Calculated properties

* Ta₅Mn₄Fe intermetallic (P4/mmm, tetragonal), (101)-oriented surface, t_film = 8.9 Å: DFT-HSE06 magnetization M 0.6 μ_B/atom
* ZnNi₂Se₄ (zinc nickel selenide) (I4₁/amd, tetragonal), point defect Ga_Zn, 1 out of 4: DFT (LDA) DOS near EF (about ±0.4 eV) 0.615 states/eV per atom
* CuAl₇ intermetallic (P1, triclinic), neutral point defect V_Al (next to 8 Al and 4 Cu), Al-rich limit, 32-atom supercell: DFT-r2SCAN ΔEf 0.6 eV
* MgCdZnSe₃ (magnesium cadmium zinc selenide) (P3m1, trigonal), (112̄0)-oriented surface, t_film = 8.3 Å: TASK calculated min. direct gap 3.348 eV
* Mg4RhAg (P4/mmm), Cu substituting for Ag, 1 in 4: DFT-PBEsol (remark: doubtful) DOS near EF (about ±0.4 eV) 0.302 states/eV per atom
* RbLi2YCl6 (R-3): rev-vdW-DF2 (remark: doubtful: it includes the strain energy of another functional's geometry) formation energy per atom -2.3 eV per atom
* Ti₃Ni intermetallic (Pm3̄n, cubic), point defect Mo_Ti, 1 out of 24: DFT-PBEsol ΔE_sub -0.2 eV
* Pb₈S₅Se₃ (P1, triclinic): DFT (LDA) calculated HOMO-LUMO gap 0.113 eV, calculated widest DOS gap near the Fermi level EF 0.234 eV
* Ag₂Cu₃Al intermetallic, (001)-oriented film, around 13 Å in thickness, indices relative to the ordered structure's axes: WC electron work function 4.8 eV
* Ba₃ZrTi₂O₉ (barium zirconium titanium oxide) (P3̄m1, trigonal): DSH calculated widest DOS gap near the Fermi level EF 4.504 eV, calculated HOMO-LUMO gap 4.504 eV
* VAu₇Cu₈ intermetallic (I4/mmm, tetragonal), middle one of the dopant pairs: DFT-r2SCAN DOS near EF (about ±0.4 eV) 0.379 states/eV per atom, spin polarisation near the Fermi level 15.71 %, largest local spin magnetic moment μ_spin 2.377 μB
* Ba₃Pd₂Ge₄ (barium palladium germanide) (C2/m, monoclinic): DFT-HSE06 DOS near EF (about ±0.2 eV) 0.397 states/eV per atom
* ScSeCl (Pmmn), sheet, 1 layer: EV93 VBM depth below vacuum 5.8 eV
* SrHf3N4 (P63/mmc): optPBE-vdW DOS near EF (about ±0.4 eV) 0.249 states/eV per atom
* Sr₃Pd₇Si₂ (strontium palladium silicide) (C2/m, monoclinic), neutral point defect Srᵢ, cell size N_atoms = 36: DFT-HSE06 DOS near EF (about ±0.4 eV) 0.307 states/eV per atom
* BaScCuTe₃ (barium scandium copper telluride) (P2₁/m, monoclinic), point defect Sb_Te (next to 3 Sc), 1 out of 18: DFT-r2SCAN a 9.173 angstrom, unit-cell parameter b 4.311 angstrom, unit cell dimension c 9.775 angstrom, average distance from the dopant site to its 3 nearest neighbors 2.900 angstrom, lattice volume change on a per-atom basis -0.078 %
* Ga₄Al₄N₅As₃ (Cm, monoclinic): DFT-HSE06 DOS near EF (about ±0.4 eV) 0.035 states/eV per atom
* thortveitite-type Sc₂Ge₂O₇: AM05 calculated widest DOS gap near the Fermi level EF 4.405 eV, calculated HOMO-LUMO gap 4.405 eV
* CaPdCuGa₂ intermetallic (I4̄m2, tetragonal): DFT-HSE06 DOS near EF (about ±0.2 eV) 0.359 states/eV per atom
* SrLa₇ intermetallic (Immm, orthorhombic), (100)-oriented surface, t_film = 7.4 Å: DFT-PBEsol electron work function 2.8 eV
* TiCoNiAl (F-43m), Pt substituting for Co, 1 in 8: DFT-r2SCAN spin polarisation near the Fermi level 3.90 %, net spin magnetization integrated over the cell 15.31 μB, largest local spin magnetic moment μ_spin 1.409 μB
* Zr₄NiGa intermetallic (I422, tetragonal), (100)-oriented surface, t_film = 6.7 Å: MACE-MPA-0 (machine-learned potential) surface energy per unit area 1.8 J/m2
* Sr₆Sn₂O (strontium tin oxide) (P2₁/c, monoclinic): DFT-HSE06 calculated widest DOS gap near the Fermi level EF 0.418 eV, calculated HOMO-LUMO gap 0.418 eV
* MnFe2PtNi2 (Pm), Li substituting for Ni (next to 6 Fe, 2 Mn, 3 Ni and 1 Pt), 25% Li: DFT-PBEsol (remark: doubtful: the k-mesh, or the interpolation on it, may be too coarse) net spin magnetization integrated over the cell 19.49 μB
* Cu3PSe4 (Pmn21), Sn substituting for Se (site 2 of 3), 1 in 16: MACE-MPA-0 (machine-learned potential) ΔE_sub 0.8 eV
* Y₄Ru₃Ni intermetallic (I4/mmm, tetragonal): DFT-r2SCAN V/N 19 Å3/atom
* SnSiGe2 (P-4m2), Ga substituting for Si (site 1 of 2), 1 in 8: DFT-PBEsol ΔE_sub 0.0 eV
* La₂YRhPd₂Sn₃ (Amm2, orthorhombic): MACE-MPA-0 (machine-learned potential) lowest zone-center optical phonon frequency (negative if imaginary) 77.08 1/cm
* Rh2Pd7 (P-31m), (10-10) surface, 16.3 Å film: DFT-PBEsol DOS near EF (about ±0.2 eV) 2.058 states/eV per atom
* Cu₃P₂O₈ (R3, rhombohedral), point defect Sb_P (site 2 of 2), 1 out of 4: PBEsol+U (remark: not the ground state) net spin magnetization integrated over the cell 6.001 μB, largest local spin magnetic moment μ_spin 0.747 μB
* RuPt4Pd (P4/mmm), neutral Pd vacancy, 54-atom cell, from the pure elements: DFT-r2SCAN ΔEf 1.1 eV
* AgNO₃(001) (P2₁2₁2, orthorhombic), t_film = 15.3 Å: r2SCAN+SOC VBM depth below vacuum 6.7 eV